First-principles data

According to transition-state theory on optB88-vdW//r2SCAN+rVV10, H2O adsorbed on a full inhibitor layer of butanethiol (bound by BuSH → C4H9S* + ½ H2; 5.7 per nm²) on pristine Ru(0001) (1.57 nm² periodic slab, gas held at 10 Pa) (remark: r2SCAN+rVV10 missed its lab check on layers' densities and losses) has a log10 of the equilibrium fractional coverage by the intact molecule, ignoring reactions (250 °C) of -11.8. At the transition-state theory on ωB97M-V//r2SCAN+rVV10 level, (cyclopentadienyl)tris(dimethylamido)hafnium adsorbed on a full inhibitor layer of butyltrihydroxysilane (bound by Si(nBu)(OH)3 + H* → SiC4H11O2* + H2O; 2.8 per nm²) on a-SiO₂ with an OH site density of 4.1 sites/nm² (1.45 nm² periodic slab, gas held at 10 Pa) (remark: not checked against measurements; one patch of a glass that a learned potential made; the slab has a lower form; with estimated vibrations) shows a log10 of the equilibrium fractional coverage by the intact molecule, ignoring reactions (250 °C) of -5.2. According to transition-state theory on optB88-vdW//r2SCAN+rVV10, (tert-butylimido)tris(dimethylamido)tantalum adsorbed on a full inhibitor layer of butanethiol (bound by BuSH → C4H9* + S* + ½ H2; 2.7 per nm²) on bare W(110) (1.48 nm² cell, gas at 10 Pa) (remark: not checked against measurements; with estimated vibrations) has a log10 of the equilibrium fractional coverage by the intact molecule, ignoring reactions (250 °C) of -5.6. According to transition-state theory on optB88-vdW//r2SCAN+rVV10, MoO2Cl2 adsorbed on a full inhibitor layer of pyrrole (bound by pyrrole → C4H4N* + ½ H2; 4.6 per nm²) on pristine Mo(110) (1.54 nm² periodic slab, gas held at 10 Pa) (remark: not checked against measurements; the adsorbed precursor is ionized, so this holds only at about one per cell; with estimated vibrations) has a log10 of the equilibrium fractional coverage by the intact molecule, ignoring reactions (400 °C) of -6.8.